Calculated properties

crystal  space group  expt.  method  remark  formation energy per atom [eV atom⁻¹]
Co4 Fe1 Ni4  I4/mmm  -  OFR2  doubtful: it includes the strain energy of another functional's geometry  0.0
MgCu2GeSe4  I-42m  -  PBEsol+D3  doubtful: it includes the strain energy of another functional's geometry  -0.4
Ir2CoPtGe4Si4  P2/m  -  LDA  doubtful: it includes the strain energy of another functional's geometry  -0.4
zinc telluride  -  formation enthalpy -28.1 kcal/mol (298 K)  HSE06  -  -0.6